| crystal | symmetry | case | method | remark | result |
|---|---|---|---|---|---|
| TiO2:Lu,Ta (rutile, 1 Lu_Ti + 1 Ta_Ti in 8 f.u.) | - | lowest arrangement found, stress-free, space group Cm | r2SCAN+rVV10 | not checked against measurements; 4f levels left out | fraction of O character at the top of the valence band 0.98; titanium character of the conduction-band-edge states 0.92 |
| InGaZnO4 | P2/m, monoclinic | vacancy–hydrogen complex (V_In–H_i), Ga and Zn ordered in rows, charge -2, Cs symmetry, local vibrational mode: the highest of 3, mainly a stretch of O-H | HSE06 at r2SCAN's lattice | - | harmonic wavenumber ν̃ 3681 cm⁻¹ |
| S substituting for Co at the coincidence interface of Si-terminated CoSi2(111) with Ru(0001) | - | one solute atom per 0.86 nm², matched at 7:13 surface cells, rotated by 5.2°, Ru strained by 2% and 2% | RPBE | not checked against measurements; an idealized interface, with no sites tried inside the Ru | solute segregation energy to the energetically preferred site from a substitutional site in bulk CoSi2 (negative if bound) -0.47 eV |
| 4H-SiC | P63mc, hexagonal | hydrogen–nitrogen complex (H_i–N_i), 4H polytype, charge +1, spin 1/2, about Cs symmetry, nucleus: Si with 4 C at 1.84 to 1.88 Å, 2.65 Å from the atom with the most spin, mean of 2 alike | r2SCAN on HSE06 geometries | - | Voronoi spin population of the atom 0.049 electrons |